DFT results

## dissociation of adsorbed AlHCl2 into adsorbed AlHCl and Cl on the Al/Co-terminated CoAl(110) surface
rev-vdW-DF2 results
remark: this method missed its lab check
activation energy from the adsorbed reactant: 0.13 eV
transition-state energy relative to the gas-phase reactant: -2.62 eV

## non-crystalline Ta2O5 with 4.7 surface OH groups per square nanometer, reaction O-H* + Ru(tmm)(CO)3 → O-Ru(CO)3(tmm·H)* (Ru(tmm)(CO)3 = tricarbonyl(trimethylenemethane)ruthenium) at a full inhibitor layer of (dimethylamino)trimethylsilane (bound by SiMe3(NMe2) + H* → SiC3H9* + C2H7N; 3.9 per nm²), less one molecule per cell,, 1.27 nm² slab cell, gas phase at 10 Pa
transition-state theory on r2SCAN+rVV10 results
remark: not checked against measurements; one patch of a glass that a learned potential made; the product can fall back, so it assumes a further step that takes 1 s; the slab has a lower form; with estimated vibrations
log10 of the net rate per site in s⁻¹ at 150 °C, for this reaction in the absence of competing ones: -21.0
log10 of the net rate per site in s⁻¹ at 250 °C, for this reaction in the absence of competing ones: -19.7
log10 of the net rate per site in s⁻¹ at 350 °C, for this reaction in the absence of competing ones: -18.8

## amorphous InGaZnO4 of low density (5.53 g/cm³), Zn atom (bonded to 3 O; to 4 O without the defect; 2.58 Å from the defect) at an O vacancy holding two H (charge 0; as two H on metals; the missing O was bonded to 1 In, 1 Ga and 1 Zn; nearest metals Zn at 2.6 Å, In at 2.6 Å, Ga at 2.7 Å, Zn at 2.9 Å and Zn at 3.2 Å)
r2SCAN results
remark: such values missed their lab check; a learned potential made the glass
C_Q (e²qQ/h) of ⁶⁷Zn: 46.4 MHz
quadrupole asymmetry parameter η: 0.77

## Mo native oxide, modeled as a-MoO3 with 4.1 OH/nm², reaction butanal → C4H7O* + H* (by C-H scission), 1.46 nm² slab cell, gas phase at 10 Pa
transition-state theory on rev-vdW-DF2//r2SCAN+rVV10 results
remark: this method missed its lab check on sticking probabilities; from a constrained structure, not a true saddle; its electronic state is in doubt; one patch of a glass that a learned potential made; other bonds change too; the product can fall back, so it assumes a further step that takes 1 s; with estimated vibrations
log10 of the net rate per site in s⁻¹ at 150 °C, for this reaction in the absence of competing ones: -17.8
log10 of the net rate per site in s⁻¹ at 250 °C, for this reaction in the absence of competing ones: -14.7
log10 of the net rate per site in s⁻¹ at 350 °C, for this reaction in the absence of competing ones: -12.9
log10 of the net rate per site in s⁻¹ at 450 °C, for this reaction in the absence of competing ones: -12.9

## slab model of the tetragonal Hf0.5Zr0.5O2 (001) surface (P42/nmc, free-standing, 3 cation layers), bare slab with cations ordered in alternating Hf and Zr planes, Miller indices for a 3.6 × 3.6 × 5.2 Å cell
one-shot HSE06 on r2SCAN+rVV10 orbitals and geometries results
remark: not checked against measurements; the k-mesh can miss a band edge
bulk-referenced electron affinity (average of the two surfaces): 2.67 eV

## the C11b MoSi2(110) / 4 atomic planes of hcp Ru(0001) / C11b MoSi2(110) junction, listed from the bottom up, matched at 1:3:1 surface cells, strained by up to 2.4%, close-packed rows parallel
LAK + Landauer transport results
remark: the same calculation in r2SCAN missed its lab check on sharp joins of pure metals; an idealized interface; sensitive to the cell, as the crystal has few channels
resistance-area product: 24.5 fΩ m²
mean electron reflectance: 72.2 %
Landauer–Büttiker conductance per unit area: 0.02951 ×10¹⁵ S/m²

## gas-phase reaction In(OEt)3 → In(OH)(OEt)2 + C2H4
transition-state theory on CCSD(T)//PBE0-D3(BJ) results
remark: not checked against measurements
log10 of the HPL rate constant k∞ in s⁻¹ at 200 °C: -14.4
log10 of the HPL rate constant k∞ in s⁻¹ at 300 °C: -9.4
log10 of the HPL rate constant k∞ in s⁻¹ at 400 °C: -5.9

## (110) ZrSi2 surface [Cmcm, No. 63], outer planes as cut: Si/Zr/Zr/Si at depths of 0.0/0.5/1.3/1.8 Å, axes: 3.7 × 14.8 × 3.7 Å
r2SCAN+rVV10//rev-vdW-DF2 results
remark: not checked against measurements
work function Φ: 4.31 eV
experiment: ZrSi2 (Cmcm): work function 3.95 eV

## bare Cu(111), reaction [C2H5O]* + Hf(MeCp)2Me(OMe) → Me* + [C2H5O]Hf(MeCp)2(OMe) (Hf(MeCp)2Me(OMe) = methoxo(methyl)bis(methylcyclopentadienyl)hafnium) at a full inhibitor layer of ethanol (bound by EtOH → C2H5O* + ½ H2; 4.7 per nm²), 1.48 nm² cell
rev-vdW-DF2//r2SCAN+rVV10 results
remark: not checked against measurements
E(adsorbed products) − E(separated reactants): -1.02 eV

## monoclinic ZrO2 [P2_1/c, No. 14], vacant Zr site, total magnetic moment 0 μB for q = -2 and 1 μB for q = -3, metastable configuration at q = -2
HSE06 results
remark: one charge is never the lowest (negative U); from an extrapolated curve; such values missed their lab check
reorganisation energy λ for q = -2, starting at the q = -3 equilibrium geometry: 2.52 eV
reorganisation energy λ for q = -3, starting at the q = -2 equilibrium geometry: 4.31 eV

## F* on Al/Rh-terminated RhAl(110)
r2SCAN+rVV10//rev-vdW-DF2 results
remark: the same calculation in rev-vdW-DF2 missed its lab check
ΔE_ads (negative for stable adsorption): -4.56 eV
formation energy relative to HF(g) and H2(g): -0.88 eV

## hydrogen-terminated silicon (111) with one Si-H bond per top-layer atom, etch step (*Si)SiI3 → *SiI + SiI2(g) (SiI2 leaving), lateral cell size: 1.15 nm²
HSE06-D3(BJ)//r2SCAN+rVV10 results
remark: its k-points omit Γ, so the gap may be too wide
calculated E_gap (thin slab, incl. surface states, before reaction): 1.85 eV
E_HOMO − E_vac of the slab before reaction: -5.55 eV
lowest unoccupied level of the slab relative to the vacuum level before reaction: -3.69 eV
calculated HOMO–LUMO gap of the thin slab at the transition state, including surface states: 1.63 eV
calculated band gap Eg of the thin slab after reaction (surface states included, any gas-phase product removed): 1.85 eV
highest occupied energy level of the slab relative to vacuum after the reaction step and removal of any gaseous product: -5.46 eV

## midpoint of the 1/6[11-2](111) slip path in a random fcc Ag0.75Zn0.25 alloy, unsegregated
r2SCAN results
remark: rough
rigid-body expansion along the fault-plane normal: 0.06 Å

## a Ga dangling bond (backed by three N) with added Cl near the interface of Al2SiO5 on GaN(0001), 0.8 Å into the GaN from interface 1, the Ga face, (0001), of GaN against Al2SiO5
TASK results
remark: one site in one model; one charge is only metastable; a lower structure may be missing; the passivant also bonds to other atoms; includes a wider rearrangement of the stack; the same calculation in HSE06 missed its lab check
(+2/0) charge transition level above the VBM of GaN: -0.06 eV
(+1/0) charge transition level above the VBM of GaN: -0.43 eV

## wurtzite-type Al0.67Sc0.33N with lanthanum substituted on 8.33% of the cation sites, (0001) film with εxx = εyy = -2% in the film plane, one Al28Sc16La4N48 SQS supercell, all dipoles reversed together via the layered hexagonal structure
r2SCAN+rVV10 results
cell volume per cation at the saddle point: 22.03 Å^3
c/a (TS): 1.465
calculated band gap (at the transition state): 1.57 eV

## O-covered Ir(111) (0.25 ML, fcc sites, 2×2), surface O atom (bonded to 3 Ir, and to Hf of the adsorbate; 0.1 Å above the adsorbate-free surface's top heavy atom) beside intact adsorbed HfCl4, areal coverage of 0.98 per square nanometer
r2SCAN on r2SCAN+rVV10 geometries results
ground-state QTAIM charge of O: -1.00 e
QTAIM charge of O in the presence of the core hole, including the hole's charge: -0.72 e